Compound & Case & Functional & Result \\
\hline
second intermediate in the aqueous cleavage of the Ti-O bond of Ti(OH)3-OSi(OH)3 (a cluster model of a silicate of Ti) by HF & 3 further explicit waters, etchant at 1 mol/L, a path on which the metal first binds the new group; at this point: with the bond whole and a new group other than water on the metal & B3LYP-D4/C-PCM & length of the Ti–O bond to the leaving group 2.541 Å; angle between the newly formed bond and the leaving-group bond 83 ° \\
second transition state for Ti–O bond cleavage in the TiO2 cluster model Ti(OH)2F-OTi(OH)3 by HF and H3O⁺ in aqueous solution & 3 further explicit waters, etchant at 1 mol/L, its parts already together, a path on which the metal first binds the new group; at this point: Ti-O breaks & B3LYP-D4/C-PCM & length of the Ti–O bond to the leaving group 3.030 Å; absolute value of the imaginary frequency 34 cm-1 \\